First-principles data

According to r²SCAN, Cs₂RbGdCl₆ in Fm3̄m has a magnetic moment per atom of 0.7 μ_B/atom.

According to r2SCAN+rVV10, Pb3EuS4 in Cmmm has a formation energy of -1.1 eV/atom.